First-principles data

Task: estimate the RPBE ΔSCF on r²SCAN+rVV10 geometries result for a surface Mo atom (bonded to 2 O and 10 Mo, and to O of the adsorbate; 1.0 Å below the adsorbate-free surface's top heavy atom) beside reacted Hf(OtBu)4 (split into C12H27HfO3 (on O) and C4H9O (on Mo)) on 0.5 ML O(3-fold hollow)/Mo(110)-(2×1) (areal coverage of 0.55 per square nanometer) (remark: its lab check passed, but had no case like this; other products may be lower).
Answer: Mo 3d5/2 core-level binding energy relative to EF (calibrated against one experimental peak) 228.41 eV and XPS chemical shift of Mo 3d5/2 from the substrate component 0.52 eV